Simulation summary

Task: estimate the DFT (PBEsol) result for lanthanum and phosphorus co-doped tetragonal-phase Hf₀.₅Zr₀.₅O₂ (P42/nmc), at 9.38% and 9.38% of cation sites, respectively (zero stress, one Hf₁₃Zr₁₃La₃P₃O₆₄ special quasirandom structure (SQS)) (remark: not checked against measurements; the tetragonal cell is distorted, and is tetragonal only on average).
Answer: smallest of the three pseudocubic lattice parameters 5.130 angstrom, intermediate-length cell edge in the pseudocubic setting 5.147 angstrom and length of the longest pseudocubic cell edge 5.194 angstrom